First-principles data

Calculations on the Co-decorated (11-21)[1-100] symmetric tilt grain boundary in hcp Ru (substitutional at Ru site, 2.39 solute atoms/nm²) with r2SCAN + Landauer transport (remark: this method missed its lab check on pure metals' clean boundaries; what a magnetic solute adds depends strongly on the functional; the functionals differ on the solute's moment; may not be converged) yield a specific resistance added to the clean boundary's of 0.049 fΩ m², a specific resistance of 0.446 fΩ m², a mean electron reflection probability of 41.1 % and a Landauer conductance per area of 0.9233 ×10¹⁵ S/m².
With LAK + Landauer transport, we obtain for chlorine impurity at the Σ5 (210)[001] symmetric tilt boundary in fcc copper (substitutional at Cu site, 7.0 solute atoms/nm²) (remark: the same calculation in r2SCAN missed its lab check on pure metals' clean boundaries; the solute changed the boundary's structure; the solute may have parted the grains; may not be converged) a specific resistance added to the clean boundary's of 5.75 fΩ m², a specific resistance of 5.89 fΩ m², a mean electron reflection probability of 87.2 % and a Landauer conductance per area of 0.1480 ×10¹⁵ S/m².
Calculations on H at the Σ11 (332)[1-10] symmetric tilt grain boundary in bcc Mo (interstitial, 1.07 solute atoms per nm²) with LAK + Landauer transport (remark: the same calculation in r2SCAN missed its lab check on pure metals' clean boundaries; may not be converged) yield a specific resistance added to the clean boundary's of -0.003 fΩ m², a specific resistance of 0.954 fΩ m², a mean electron reflection probability of 52.5 % and a Landauer conductance per area of 0.5501 ×10¹⁵ S/m².
Calculations on the Al impurity in the coherent twin boundary (Σ3 [1-10](111) symmetric tilt) of FCC Rh (substitutional at Rh site, 1.33 solute atoms/nm²) with LAK + Landauer transport (remark: the same calculation in r2SCAN missed its lab check on pure metals' clean boundaries; may not be converged) yield a specific resistance added to the clean boundary's of 0.0819 fΩ m², a specific resistance of 0.149 fΩ m², a mean electron reflection probability of 25.0 % and a Landauer conductance per area of 1.678 ×10¹⁵ S/m².
With PBEsol + Landauer transport, we obtain for Ni substituting for Al at the asymmetric 35.4° grain boundary (1 -4 1)/(-11 -4 5) (Σ27) in CsCl-type NiAl (lowest arrangement found, 7.66 antisite atoms per nm²) (remark: the same calculation in r2SCAN missed its lab check on pure metals' clean boundaries; includes any change in the boundary's own structure; may depend on the cell's size) a specific resistance added to the clean boundary's of 0.239 fΩ m².
With PBEsol + Landauer transport, we obtain for boron impurity at the Σ5 (210)[001] symmetric tilt boundary in fcc iridium (solute in interstitial positions, 1.21 per nm² of boundary area) (remark: the same calculation in r2SCAN missed its lab check on pure metals' clean boundaries; may not be converged) a specific resistance added to the clean boundary's of 0 fΩ m², a specific resistance of 0.448 fΩ m², a mean electron reflection probability of 48.1 % and a Landauer conductance per area of 1.073 ×10¹⁵ S/m².
With r2SCAN + Landauer transport, we obtain for C at the asymmetric 31° grain boundary (-5 -3 4)/(-3 2 1) in θ-CuAl2 (energetically lowest configuration sampled, 1.81 solute atoms per square nanometre) (remark: this method missed its lab check on pure metals' clean boundaries) a specific resistance added to the clean boundary's of 0.159 fΩ m², a specific resistance of 1.16 fΩ m², a mean electron reflection probability (incident from the (-5 -3 4) grain) of 53.0 %, a mean electron reflection probability (incident from the (-3 2 1) grain) of 51.6 % and a Landauer conductance per area of 0.4517 ×10¹⁵ S/m².
With LAK + Landauer transport, we obtain for the Σ7 (321) symmetric tilt boundary about [-111] in CsCl-type RuAl with sulfur in place of aluminum (3.0 at/nm² of solute) (remark: the same calculation in r2SCAN missed its lab check on pure metals' clean boundaries; may not be converged) a specific resistance added to the clean boundary's of -0.090 fΩ m², a specific resistance of 1.09 fΩ m², a mean electron reflection probability of 59.7 % and a Landauer conductance per area of 0.5499 ×10¹⁵ S/m².
Calculations on Cl substituting for Ti at the (131) twin boundary in C54 TiSi2 (1.37 solute atoms per nm², with a the shortest axis and c the longest) with r2SCAN + Landauer transport (remark: this method missed its lab check on pure metals' clean boundaries; may not be converged) yield a specific resistance added to the clean boundary's of 0.020 fΩ m², a specific resistance of 1.96 fΩ m², a mean electron reflection probability of 55.0 % and a Landauer conductance per area of 0.2805 ×10¹⁵ S/m².
With r2SCAN + Landauer transport, we obtain for the C impurity in a Σ7 [-111](321) symmetric tilt boundary of BCC W (solute in interstitial positions, 1.06 per nm² of boundary area) (remark: this method missed its lab check on pure metals' clean boundaries; may not be converged) a specific resistance added to the clean boundary's of 0 fΩ m², a specific resistance of 1.18 fΩ m², a mean electron reflection probability of 49.5 % and a Landauer conductance per area of 0.4203 ×10¹⁵ S/m².
With LAK + Landauer transport, we obtain for interstitial C at the Σ3 (112)[1-10] symmetric tilt grain boundary in L12 Al3Sc (1.22 at/nm² of solute) (remark: the same calculation in r2SCAN missed its lab check on pure metals' clean boundaries; may not be converged) a specific resistance added to the clean boundary's of 0.12 fΩ m², a specific resistance of 1.89 fΩ m², a mean electron reflection probability of 51.5 % and a Landauer conductance per area of 0.2719 ×10¹⁵ S/m².
With LAK + Landauer transport, we obtain for W on the Ni site at the (110) twin boundary in MnP-type NiSi (2.94 at/nm² of solute) (remark: the same calculation in r2SCAN missed its lab check on pure metals' clean boundaries; may not be converged) a specific resistance added to the clean boundary's of 0.72 fΩ m², a specific resistance of 1.91 fΩ m², a mean electron reflection probability of 53.4 % and a Landauer conductance per area of 0.2796 ×10¹⁵ S/m².